r2SCAN predicts that μ-Nb6Fe7 [R-3m, No. 166] has a calculated band gap of 0.0 eV.